[r2SCAN] Sc2TiO5 (Cmc21, no. 36): electronic permittivity = 4.40, lowest optical vibration at Γ = 113 cm⁻¹, highest vibration at Γ, with the longitudinal shift = 856 cm⁻¹, mean frequency of the polar vibrations = 267 cm⁻¹
[r2SCAN] Mg3MoO6 (R3, no. 146): electronic permittivity = 4.25, lowest optical vibration at Γ = 203 cm⁻¹, highest vibration at Γ, with the longitudinal shift = 811 cm⁻¹
[r2SCANh] CuNbO3 (C2/m): electronic permittivity = 5.05, lowest optical vibration at Γ = 40 cm⁻¹, highest vibration at Γ, with the longitudinal shift = 950 cm⁻¹
[r2SCAN] BaSr3Zr4O12 (Pm, no. 6): electronic permittivity = 4.31, lowest optical vibration at Γ = 79 cm⁻¹, highest vibration at Γ, with the longitudinal shift = 791 cm⁻¹, mean frequency of the polar vibrations = 146 cm⁻¹
[r2SCAN] wolframite-type InVO4 (P2/c): electronic permittivity = 6.14, lowest optical vibration = 93 cm⁻¹, highest vibration at Γ, with the longitudinal shift = 864 cm⁻¹, largest principal refractive index = 2.56, largest principal Born charge of V = 6.72 e
[r2SCANh] DyO(NO3) (Aem2, no. 39): electronic permittivity = 2.90, lowest optical vibration at Γ = 78 cm⁻¹, highest vibration at Γ, with the longitudinal shift = 1711 cm⁻¹
[HSE06, on the structure from r2SCAN+U] BaSr2Y2Cu2PtO10 (Cm): electronic permittivity = 4.19
[r2SCAN] scandium digermanate (P21/c, no. 14): electronic permittivity = 3.62, lowest optical vibration at Γ = -56 cm⁻¹, highest vibration at Γ, with the longitudinal shift = 1092 cm⁻¹